compound; space group; case; theory; remark; result
atomic Si on the Mo(111) surface; -; 1.9 Si atoms/nm², most stable site; r2SCAN+rVV10 on rescaled rev-vdW-DF2 geometries; the same calculation in rev-vdW-DF2 missed its lab check on pure metals; adsorption energy (Si taken from solid Si, negative if exothermic) -1.82 eV
amorphous InGaZnO4 of low density (4.75 g/cm³); -; "O atom (bonded to 3 In and 1 Zn; 3.03 Å from the defect) at an O vacancy holding one H (charge -1; as H on metal; the missing O was bonded to 3 In; nearest metals In at 2.0 Å, In at 2.2 Å, In at 2.3 Å, Ga at 3.2 Å and Zn at 3.6 Å)"; LAK on r2SCAN geometries; "such values missed their lab check; a learned potential made the glass; it may ionize in a larger cell; metals trap two of the electrons, and in HSE06 such forms are almost never as stable as charge +1"; quadrupole coupling C_Q of ¹⁷O 2.28 MHz
alpha-quartz SiO2; P3221; interstitial F next to interstitial H, charge 0, atom: O with 1 H at 0.97 Å and 1 Si at 1.65 Å, 1.0 Å from the defect; HSE06 ΔSCF on r2SCAN geometries; such values missed their lab check; core-level O 1s binding-energy shift (relative to the perfect crystal) 0.57 eV
clean Si(001)-(2×1) under −3.0% biaxial strain; -; reaction Ga (adatom) + Si (top layer) → Ga (top layer) + Si (adatom) (an adatom's exchange into the top layer), 2.22 nm² cell; r2SCAN+rVV10; "not checked against measurements; a bare dimer is flat rather than buckled in some state; a structure isn't fully relaxed"; "activation barrier 1.31 eV; reverse barrier 0.65 eV"